First-principles data

The (021) surface of orthorhombic CuAl (Pnma, no. 62) was studied in DFT-r2SCAN, where its workfunction equals 4.48 eV. Within r2SCAN+U, monoclinic Ni5MnO6 (C2/m, no. 12) (remark: the magnetic order is undecided) is found to have a max. atomic moment of 4.18 μB, a μ_0M of 0.00 T and an energy of the lowest non-ferromagnetic order relative to the ferromagnetic state of -97 meV per magnetic atom. hexagonal GaS was studied in DFT-HSE06, where its computed direct band gap equals 2.76 eV. Experiment gives it a smallest direct gap of 2.83 eV (single crystal, 298 K, peak position, possibly excitonic, reflection peak). Hf2Ti6WN9 (R3m) was studied in DFT-r2SCAN, where its formation energy per atom equals -1.70 eV/atom. Within DFT-r2SCAN, the (211) surface of tetragonal CaFe4P2 (P4_2/mnm, no. 136) is found to have a workfunction of 3.91 eV. The (001) surface of monoclinic Ni3(Se2O7)(SeO4)2 (C2/c, no. 15) was studied in HSE06, as a correction to r2SCAN+U+rVV10, where its HSE06 ionization potential equals 7.83 eV and its HSE06 electron affinity of the most stable surface equals 3.62 eV. Within DFT-r2SCAN, tetragonal ordered In0.5Ga0.5N (P-42_1m, no. 113) is found to have a D_calc of 6.61 g/cm^3, an energy above the lowest-energy combination of other phases of 50 meV per atom and a cohesion energy of 4.03 eV/atom. Within r2SCAN+rVV10, the (111) surface of monoclinic CuMgInTe3 (Cm, no. 8) is found to have a surface energy σ of 0.53 J/m^2. Within r2SCAN+rVV10, hexagonal TlHf4Te5 (P-6m2, no. 187) is found to have a bulk elastic modulus of 72 GPa. Bi2O3 (P-421c) was studied in DFT-HSE06, where its computed direct band gap equals 2.66 eV and its computed band gap in the presence of spin-orbit coupling equals 2.47 eV. As measured, it has a band gap of 2.58 eV (β, tetragonal). orthorhombic Ta3NbPbB4 (Immm, no. 71) was studied in DFT-r2SCAN, where its mean specific surface energy of the Wulff polyhedron equals 0.27 J/m^2, its Wulff area fraction of the main facet family equals 93 %, its Wulff shape elongation equals 1.04 and its equilibrium morphology sphericity equals 0.26. trigonal ordered CsTe0.5Se1.5 (P-3, no. 147) was studied in r2SCAN+rVV10, where its magnetic moment per atom equals 0.00 Bohr magnetons per atom. Within a learned potential, on a structure that the potential relaxed and DFT didn't, orthorhombic MoReSi4 (Cmmm, no. 65) is found to have a mean atomic volume of the structure optimised with a machine-learned potential and not with DFT of 13.14 Å³/atom, a MLIP formation energy (MLIP-relaxed structure, no DFT relaxation) of -0.328 eV/atom and a ML-potential decomposition energy (negative if stable, structure relaxed by the potential and not by DFT) of 79 meV per atom. Within PBEsol, at the ground state's structure, monoclinic NaBa4Lu3H6O6 (P2_1/c, no. 14) (site: Lu1) is found to have an estimated energy separation from the Ce³⁺ 5d state to the conduction band minimum of 1.19 eV. monoclinic Cu2ZnSiSe3S (Cm, no. 8) was studied in DFT-r2SCAN, where its volume per atom equals 20.3 Å³/atom. Within r2SCAN+rVV10, monoclinic KSc24Te27 (C2/m, no. 12) (remark: with most of the surface rearranged) is found to have a Wulff shape elongation of 1.12, a flatness of the equilibrium crystal shape of 1.01, a Wulff area fraction of the main facet family of 31 %, a mean specific surface energy of the Wulff polyhedron of 0.76 J/m^2, an E_f of a 5 nm nanoparticle of -1.218 eV/atom and an equilibrium morphology sphericity of 0.94. Sr23SiO24 (Cm) was studied in G0W0 with spin-orbit coupling, where its computed bandgap equals 3.14 eV. monoclinic BaHgCd2GeS6 (Cc, no. 9) was studied in DFT-HSE06, where its computed direct band gap equals 2.73 eV, its computed band gap in the presence of spin-orbit coupling equals 2.72 eV, its D_calc equals 4.63 g/cm^3 and its energy above the lowest-energy combination of other phases equals 44 meV per atom. Within DFT-r2SCAN, the (201) surface of monoclinic Zn2Ti3O8 (P2_1/c, no. 14) is found to have a valence band maximum below the vacuum level of 7.53 eV. The (100) surface of orthorhombic CuIrTe2 (Pnnm, no. 58) was studied in r2SCAN+rVV10, where its workfunction equals 5.04 eV. Within DFT-r2SCAN, Al3F11 (C2/c) is found to have a volume per atom of 10.9 Å³/atom. hexagonal Pt2GaGe2 (P6_3/mmc, no. 194) was studied in DFT-r2SCAN, where its D_calc equals 11.44 g/cm^3, its energy above the lowest-energy combination of other phases equals 26 meV per atom, its cohesion energy equals 4.86 eV/atom and its electronic DOS g(E_F) equals 0.31 per eV per atom. Within r2SCAN+U+rVV10, tetragonal NaCrF6 (P4_2/mcm, no. 132) is found to have a shear modulus of 6 GPa and an E of 16 GPa. Lu3Cu2ZnN (Fd-3m) was studied in DFT-r2SCAN, where its magnetic moment per atom equals 0.00 Bohr magnetons per atom.